- Gd2S3-type Y2O3, (102)-oriented surface, outermost layer Y, subsurface O, O, Y and 2 O, from the bulk band edges: r2SCAN EA 1.47 eV [observed: Y2O3 (Ia-3): electron affinity = 1.84 eV]